Simulation summary

With r2SCAN+rVV10//rev-vdW-DF2, we obtain for adsorbed layer of Br atoms on Mo(110) (surface cell area 1.12 nm²) an integral formation energy per adsorbate at 0.9 nm⁻², referred to gaseous Br$_2$ of -3.07 eV, an integral formation energy per adsorbate at 1.8 nm⁻², referred to gaseous Br$_2$ of -3.10 eV, an integral formation energy per adsorbate at 3.6 nm⁻², referred to gaseous Br$_2$ of -3.11 eV, an integral formation energy per adsorbate at 5.3 nm⁻², referred to gaseous Br$_2$ of -3.04 eV, an integral formation energy per adsorbate at 6.2 nm⁻², referred to gaseous Br$_2$ of -2.96 eV and an integral formation energy per adsorbate at 7.1 nm⁻², referred to gaseous Br$_2$ of -2.92 eV.
With r2SCAN, we obtain for nickel interstitial at the Ga-core 30-degree Shockley partial in GaAs in #216 (Burgers vector 1/6⟨112⟩, line along ⟨110⟩, glide plane (111), core structure: glide set, with its core atoms paired along the line, one defect per 16.0 Å of line) a shortest bond length of Ni at the dislocation core in the 0 charge state of 2.35 angstrom, a Löwdin atomic charge of Ni at the dislocation core (defect charge state 0) of 0.52 e, a distance from the dislocation core center to the most stable site, q = 0 of 1.4 angstrom and a percentage excess in Voronoi volume, in the pristine core, at its preferred site in charge state 0 of 3.6 %.
With HSE06, we obtain for the Σ13 (510)[001] symmetric tilt grain boundary in diamond-cubic Si (remark: not checked against measurements; a lower structure may exist) a grain boundary energy per unit area of 0.701 J/m².
With HSE06 on r2SCAN+rVV10 geometries, we obtain for ZrO$_2$ in the tetragonal P42/nmc phase with 6.25% titanium substitution on the cation sublattice (film constrained in plane to the (001) net of the polar phase, biaxially strained by -3%, own lowest-energy orientation, alloy modeled by one Zr$_{30}$Ti$_2$O$_{64}$ SQS) (remark: not checked against measurements) a calculated energy band gap (counting any defect levels) of 5.16 eV.
Calculations on a Mg-for-Zn substitution in wurtzite ZnO in #186 (charge 0, C3v symmetry, local vibrational mode: the highest of 2, 2-fold degenerate, in a phonon gap) with r2SCAN yield a KE(defect Mg)/KE(mode) of 0.38, a KE(O)/KE(mode) for O at 1.96 Å from defect Mg (maximum over 3 such atoms) of 0.06, a fraction of the mode's kinetic energy on an O atom 1.96 Å from the defect's Mg (2nd largest fraction among 3 such atoms) of 0.06, a mode kinetic energy fraction on O at 1.96 Å from the defect Mg atom (3rd highest value among 3 such neighbors) of 0.06, a mode kinetic energy fraction on the top contributor of 3 nearby Zn atoms of 0.05 and a fraction of the mode's kinetic energy on a nearby Zn atom (2nd largest contribution among 3 such atoms) of 0.04.
With r2SCAN+rVV10, we obtain for the reaction B-O + H2O → B-OH + H-O of one molecule with one B-O bond in BSG (Si$_{30}$B$_8$O$_{72}$, B:Si = 4:15) (unreacted molecule beside a typical bond of length 1.36 Å, where the B under attack has 3 O neighbors and the departing O has 1 B and 1 Si, at 150° to the bond) (remark: the glass is a bond-switching model) a q$_{Bader}$(attacked B) of 2.46 e, a Bader charge on the leaving O atom of -1.64 e, a net atomic charge of the molecule's O from Bader analysis of -1.31 e and an atoms-in-molecules (AIM) net charge of the transferred hydrogen of 0.66 e.
Calculations on a Si dangling bond (backed by three N) near the interface of SiO2 on Si3N4 (model 2) (2.3 Å into the a-Si$_3$N$_4$ from interface 1) with r2SCAN (remark: one site in one model; the same calculation in HSE06 missed its lab check) yield a spacing of the (q/q−1) and (q+1/q) charge transition levels, U_eff = ε(q/q−1) − ε(q+1/q), at q = 0 of 1.45 eV.
Calculations on intermediate IM2 in the Sn-O bond-breaking reaction of HF$_2$⁻(aq) with the SnO$_2$ model cluster Sn(OH)$_3$-OSn(OH)$_3$ (1 further explicit water, etchant at 1 mol/L, a path on which the metal first binds the new group; at this point: with the bond whole and a new group other than water on the metal) with ωB97M-V/SMD//B3LYP-D4 yield a Wiberg bond index of the Sn–O bond to the leaving group of 0.40, an IAO atomic charge at the Sn centre of 2.02 e, a partial charge on the leaving oxygen from intrinsic atomic orbital analysis of -0.87 e and a WBI(Sn–F, new bond) of 0.46.
Calculations on Ba2MgIr4Ge4 in Cmcm (r2SCAN structure, axes b < a < c) with LAK yield a G/A (ballistic) across (111) of 0.191 ×10¹⁵ S/m².
Calculations on *ZnF$_2$ → *ZnF + *F over Rh(111) with optB88-vdW//rev-vdW-DF2 (remark: this method puts whole depositions too far uphill) yield a ΔE$_r$ (each adsorbed species calculated separately) of -0.02 eV.
With r2SCAN+rVV10//rev-vdW-DF2, we obtain for the reaction Ru(PhEt)(chd)* → Ru(chd)* + PhEt* on Ru(0001) precovered with 5.0 H per nm² (1.59 nm² cell, PhEt: ethylbenzene, chd: 1,3-cyclohexadiene) (remark: the same calculation in rev-vdW-DF2 missed its lab check on clean surfaces' barriers; the search may have missed a lower arrangement of the layer; the path may rise further; any barrier to entering the layer is left out; only an estimate, as no saddle converged) a transition-state energy relative to the gas-phase reactant of -1.26 eV.
With r2SCAN, we obtain for an O atom (bonded to 2 In and 2 Ga; 3.40 Å from the defect) at an O vacancy holding one H (charge +1; as H on metal; the missing O was bonded to 2 In and 1 Ga; nearest metals Ga at 1.9 Å, In at 2.0 Å, In at 2.1 Å, Ga at 3.4 Å and In at 3.6 Å) in amorphous In-Ga oxide (In:Ga = 2:1) (remark: such values missed their lab check; a learned potential made the glass) a ¹⁷O C_Q of -2.76 MHz and a quadrupolar asymmetry of 0.82.
With r2SCAN, we obtain for an O atom (bonded to 1 Ga and 2 Zn; 3.45 Å from the defect) at interstitial H (charge -1; as a hydroxyl; nearest metals Zn at 2.4 Å, Ga at 2.6 Å, Ga at 2.7 Å, Zn at 3.0 Å and Ga at 3.0 Å) in amorphous In-Ga-Zn-O (In:Ga:Zn = 1:1:2) (remark: such values missed their lab check; a learned potential made the glass; metals trap two of the electrons, and in HSE06 such forms are almost never as stable as charge +1) a ¹⁷O C_Q of 5.86 MHz and a quadrupolar asymmetry of 0.66.
Calculations on a C atom (in C5H10O2; bonded to 4 C) of reacted tBuCOOH (turned into C6H13O2 (with CH3 from the slab, on Si)) on amorphous SiO2 with 4.1 Si-CH3 per nm² (coverage 0.69 per nm²) with r2SCAN ΔSCF on r2SCAN+rVV10 geometries (remark: not checked against measurements; one small patch, and a learned potential made the glass; other products may be lower) yield a core-level C 1s binding-energy shift (relative to C bonded to 4 C in gaseous tBuCOOH) of -1.34 eV, an initial-state part of the C 1s shift (relative to C bonded to 4 C in gaseous tBuCOOH) of -0.54 eV and a final-state (screening) part of the C 1s shift (relative to C bonded to 4 C in gaseous tBuCOOH) of -0.80 eV.
Calculations on adsorption system of SiBr$_4$ on hydroxylated ZrO$_2$($\bar{1}$11) (monoclinic phase), 4.5 bridging OH nm^-2 (molecularly adsorbed at 0.75 per nm²) with RPBE-D3//r2SCAN+rVV10 (remark: not checked against measurements; partly dissociated, with a bond stretched by over 18%; a bond of the surface opens) yield a binding energy to the surface (negative if bound) of -1.65 eV.
Calculations on a Ga atom (bonded to 4 O at 1.83 to 1.87 Å) in amorphous InGaZnO4 (defect-free, quenched sample 1) with r2SCAN with semicore states (remark: such values missed their lab check; a learned potential made the glass) yield a ⁷¹Ga C_Q of -8.0 MHz.